Computed values

Compound; Space group; Case; Functional; Remark; Result
NiAs-type IrSn; -; Mn replacing Ir (Mn_Ir), 16.7% Mn substitution; HSE12s; -; "density of electronic states g(E) within roughly 0.4 eV on either side of the Fermi level 0.343 states/eV per atom; spin polarisation of the electronic states near the Fermi level -9.96 %; total spin moment ms of the cell 4.514 Bohr magnetons; maximum site-projected spin moment 4.494 Bohr magnetons"
Sn2Ge7C3; Cm, no. 8; neutral vacant Ge site (Va_Ge) (site 1 of 7), periodic cell with 48 atoms; PBEsol; doubtful: it relaxed to a cell whose proportions differ from the given one's by over 8%; density of electronic states g(E) within roughly 0.4 eV on either side of the Fermi level 0.176 states/eV per atom
Co2PdNi; P-6m2; Ga substituting for Ni, 25% Ga; PBEsol; -; "density of electronic states g(E) within roughly 0.4 eV on either side of the Fermi level 1.067 states/eV per atom; spin polarisation of the electronic states near the Fermi level -60.81 %; total spin moment ms of the cell 16.77 Bohr magnetons; maximum site-projected spin moment 1.842 Bohr magnetons"
Ta3VB4; Cm, no. 8; -; r2SCAN; -; "density of electronic states g(E) within roughly 0.4 eV on either side of the Fermi level 0.247 states/eV per atom; mixing energy relative to TaB and VB in the Cmcm structure 34.61 meV atom⁻¹"
SnGe2; Pmm2, no. 25; -; TASK; -; density of electronic states g(E) within roughly 0.4 eV on either side of the Fermi level 0.042 states/eV per atom
HfMoSb; I4/mmm, no. 139; neutral antisite Mo on the Hf sublattice (Mo_Hf), periodic cell with 30 atoms; HSE06; -; density of electronic states g(E) within roughly 0.4 eV on either side of the Fermi level 0.309 states/eV per atom
YAu3Ga2; P-1; -; LDA; -; density of electronic states g(E) within roughly 0.4 eV on either side of the Fermi level 0.352 states/eV per atom
Co3Pd2; P63/mmc; In substituting for Pd, 25% In; HSEsol; doubtful: the cell isn't fully relaxed; "density of electronic states g(E) within roughly 0.4 eV on either side of the Fermi level 0.329 states/eV per atom; spin polarisation of the electronic states near the Fermi level -28.99 %; total spin moment ms of the cell 12.92 Bohr magnetons; maximum site-projected spin moment 2.276 Bohr magnetons"